Simulation summary

formula, space group, theory, remark, result
Mg2TaAlB8, P6/mmm, HSE06, -, atomic volume 9.1 Å³ per atom
FeIr7, Fm-3m, BEEF-vdW, not the ground state, bulk elastic modulus 295 GPa